DFT results

Within SevenNet-0 (machine-learned potential), triclinic Ca4CoMnO12Ta2 [No. 2] is found to have a shear modulus (Hill average) of 48.34 GPa, a Young's modulus (Hill average) of 127.6 GPa, a highest zone-centre vibration of the computed cell of 803.7 cm⁻¹, a Poisson's ratio (Hill average) of 0.320, a longitudinal speed of sound in a polycrystal of 5.650 km/s and a transverse speed of sound in a polycrystal of 2.906 km/s.

hexagonal Co3CuNi3 [No. 176] was studied in EAM (force field), where its shear modulus (Hill average) equals 69.73 GPa, its Young's modulus (Hill average) equals 183.7 GPa, its elastic constant C11 equals 281.2 GPa, its elastic constant C12 equals 143.7 GPa, its elastic constant C13 equals 93.07 GPa and its elastic constant C33 equals 289.5 GPa.

orthorhombic Cl3InK2 [No. 71] was studied in HSE06 hybrid DFT, where its shear modulus (Hill average) equals 8.17 GPa, its Young's modulus (Hill average) equals 21.26 GPa, its Poisson's ratio (Hill average) equals 0.300, its longitudinal speed of sound in a polycrystal equals 3.356 km/s, its transverse speed of sound in a polycrystal equals 1.793 km/s and its elastic Debye temperature equals 186.7 K.

ZnHg2Se3 [Cm] was studied in PET-OMat-S+D3(BJ) (machine-learned potential), where its shear modulus (Hill average) equals 16.82 GPa, its Young's modulus (Hill average) equals 45.53 GPa, its Poisson's ratio (Hill average) equals 0.354, its longitudinal speed of sound in a polycrystal equals 3.210 km/s, its transverse speed of sound in a polycrystal equals 1.528 km/s and its elastic Debye temperature equals 170.5 K.

Within MACE-MPA-0 (machine-learned potential), IrRu3Cu2 [P-3m1] is found to have a shear modulus (Hill average) of 118.1 GPa, a Young's modulus (Hill average) of 304.3 GPa, an elastic constant C11 of 464.2 GPa, an elastic constant C12 of 161.3 GPa, an elastic constant C13 of 133.9 GPa and an elastic constant C33 of 381.1 GPa.

orthorhombic AlFe2MnNb2 [No. 63] was studied in PET-OMat-S (machine-learned potential), where its shear modulus (Hill average) equals 85.48 GPa, its Young's modulus (Hill average) equals 221.4 GPa, its highest zone-centre vibration of the computed cell equals 424.0 cm⁻¹, its energy of mixing from Nb2Mn3Al and Nb2Fe3Al in the P63/mmc structure equals 1.184 meV/atom, its Poisson's ratio (Hill average) equals 0.295 and its longitudinal speed of sound in a polycrystal equals 6.223 km/s.

tetragonal Co4MgSn6 [No. 121] was studied in SevenNet-l3i5 (machine-learned potential), where its shear modulus (Hill average) equals 29.71 GPa, its Young's modulus (Hill average) equals 80.05 GPa, its elastic constant C11 equals 129.0 GPa, its elastic constant C12 equals 53.34 GPa, its elastic constant C13 equals 72.27 GPa and its elastic constant C33 equals 137.6 GPa.

orthorhombic ordered Si0.75Ge0.25C [No. 38] was studied in PET-OMat-S (machine-learned potential), where its shear modulus (Hill average) equals 140.3 GPa, its Young's modulus (Hill average) equals 335.7 GPa, its energy of mixing from SiC and GeC in the P42/mnm structure equals 11.38 meV/atom, its Poisson's ratio (Hill average) equals 0.196, its Vickers hardness (empirical estimate) equals 21.19 GPa and its longitudinal speed of sound in a polycrystal equals 9.969 km/s.

Within PET-MAD-S 1.6 (machine-learned potential), monoclinic Bi2In6SbSe3 [No. 12] is found to have a shear modulus (Hill average) of 28.18 GPa, a Young's modulus (Hill average) of 72.54 GPa, a highest zone-centre vibration of the computed cell of 155.6 cm⁻¹, a Poisson's ratio (Hill average) of 0.287, a longitudinal speed of sound in a polycrystal of 3.574 km/s and a transverse speed of sound in a polycrystal of 1.953 km/s.

Within SevenNet-l3i5 (machine-learned potential), rhombohedral BaBi2NiO12SrTe2 [No. 146] is found to have a shear modulus (Hill average) of 42.49 GPa, a Young's modulus (Hill average) of 107.7 GPa, a highest zone-centre vibration of the computed cell of 665.5 cm⁻¹, an energy of mixing from Ba2Bi2NiTe2O12 and Sr2Bi2NiTe2O12 in the R-3 structure of 3.928 meV/atom, a Poisson's ratio (Hill average) of 0.268 and a longitudinal speed of sound in a polycrystal of 4.280 km/s.

cubic CdF6NiRb2 [No. 225] was studied in HSE06 hybrid DFT (remark: not the ground state), where its shear modulus (Hill average) equals 32.64 GPa, its Young's modulus (Hill average) equals 84.60 GPa, its elastic constant C11 equals 124.2 GPa, its elastic constant C12 equals 41.50 GPa, its elastic constant C44 equals 27.84 GPa and its largest spin moment on one atom equals 1.803 μB.

Within rVV10, Co3RhTe4Br4 [R3m] is found to have a shear modulus (Hill average) of 16.42 GPa, a Young's modulus (Hill average) of 42.69 GPa, an elastic constant C11 of 95.78 GPa, an elastic constant C12 of 34.99 GPa, an elastic constant C13 of 15.31 GPa and an elastic constant C33 of 38.17 GPa.